Compound & Space group & Method & Remark & ΔE$_{f}$ [eV per atom] \\
\hline
NbV$_{2}$Ge$_{2}$Si$_{4}$ & Fmm2 & HSE06 hybrid DFT & - & -0.33 \\
CsNa$_{2}$PO$_{4}$ & I-42m & optB88-vdW & - & -2.34 \\
Pb$_{4}$ZnS$_{2}$Se$_{3}$ & R-3m & PET-OMat-S (machine-learned potential) & - & -0.51 \\
carbon disulfide (CS$_{2}$) & P6$_{3}$/mmc & r2SCAN+rVV10 & - & 1.73 \\
RbCrS$_{2}$ & C2/c & HSE06 hybrid DFT & doubtful: it relaxed to a cell whose proportions differ from the given one's by over 8% & -1.02 \\
SrAg$_{2}$SnS$_{3}$Se & P2$_{1}$ & DFT-LDA & doubtful: it includes the strain energy of another functional's geometry & -0.75 \\
copper zinc germanium selenide (Cu$_{2}$ZnGeSe$_{4}$) & Pmn2$_{1}$ & DFT (PBEsol) & - & -0.33 \\
CaSb$_{2}$O$_{4}$ & I4/mmm & SevenNet-0 (machine-learned potential) & - & -1.70 \\